First-principles data

| crystal | case | functional | remark | result |
|---|---|---|---|---|
| pristine Cu(111) | reaction Hf(NMe2)4 → C8H23HfN4* + H* (by C-H scission; Hf(NMe2)4 = tetrakis(dimethylamido)hafnium) at a full inhibitor layer of 3-hexyne (bound by hexyne → C6H9* + ½ H2; 2.7 per nm²), supercell area of 1.48 nm² | r2SCAN+rVV10 | an unconfirmed saddle; the inhibitors move aside, over an unknown barrier | Bader charge of the reacting Cu atom at the transition state 0.06 e; Bader charge of the reacting C atom at the transition state 0.53 e; Bader charge of the reacting H atom at the transition state -0.28 e |
| native copper oxide modeled as Cu$_2$O(100) with 5.6 bridging OH nm⁻² | reaction MoOCl4 → MoOCl3* + Cl*, supercell area of 1.43 nm² | r2SCAN+rVV10 | - | Bader charge of the reacting Cu atom at the transition state 0.66 e; Bader charge of the reacting O atom at the transition state -1.21 e; Bader charge of the reacting Mo atom at the transition state 2.23 e; Bader charge of the reacting Cl atom at the transition state -0.72 e |